Computed values

[vdW-DF-C09] Ir4CuAl5 in P4/mmm (remark: doubtful: it includes the strain energy of another functional's geometry): formation energy per atom = -0.77 eV atom⁻¹